DFT results

formula  space group  case  method  result
Sn4SiGe3  Cm, no. 8  (001) in-plane biaxial strain of +3%  PBEsol  distance from silicon to the furthest atom in its first coordination sphere 2.655 Å; (001) out-of-plane strain -2.303 %
C54 TiSi2  Fddd, no. 70  (001) in-plane biaxial strain of +1%  PBE  distance from silicon to the furthest atom in its first coordination sphere 2.826 Å; (001) out-of-plane strain -0.238 %
TiZrGeSi3  C2, no. 5  (001) in-plane biaxial strain of +2%  LDA  distance from silicon to the furthest atom in its first coordination sphere 3.344 Å; (001) out-of-plane strain -0.598 %
TiWSi2  Pm, no. 6  uniaxially strained by +0.8% along [100]  PBEsol  distance from silicon to the furthest atom in its first coordination sphere 2.659 Å; mean transverse strain ε_trans -0.205 %